Calculated properties

Task: estimate the r²SCAN+rVV10 result for the (10-11) surface of Hf4BaS8 (R-3m) (2 S termination above 2 Hf).
Answer: work function 5.10 eV

Task: estimate the DFT (r2SCAN) result for the (100) surface of L10 PdZn (P4/mmm) (ending in Pd over Zn).
Answer: work function 4.42 eV